Calculated properties

According to DFT-PBEsol, perovskite potassium zinc fluoride (under 3 GPa) has a minimum optical phonon frequency ω_min at the Γ point (imaginary modes negative) of 131.9 cm^-1.

At the DFT-PBEsol level, normal spinel magnesium aluminate (uniaxial strain ε = -3% along [001]) shows a minimum optical phonon frequency ω_min at the Γ point (imaginary modes negative) of 244.9 cm^-1, an average lattice thermal conductivity at 300 K of 34.24 W/(m K), a κph(300 K) perpendicular to the c axis of 33.52 W/(m K), a κL along the c axis at 300 K of 35.68 W/(m K) and an isotropic average of the lattice thermal conductivity tensor at 300 K in the absence of isotopic disorder of 34.63 W/(m K). As measured, unstrained MgAl2O4 (Fd-3m) has a thermal conductivity of 15 W/(m K) (ceramic). As measured, unstrained MgAl2O4 (spinel, Fd-3m) has a thermal conductivity of 0.15 W/(cm K) (single crystal, 298 K).

According to DFT-PBE, hcp rhenium [P63/mmc, No. 194] (biaxially strained by +1.2% in the (0001) plane) has a minimum optical phonon frequency ω_min at the Γ point (imaginary modes negative) of 95.10 cm^-1.

At the DFT (LDA) level, In2PAs [I-42d] shows a minimum optical phonon frequency ω_min at the Γ point (imaginary modes negative) of 55.46 cm^-1.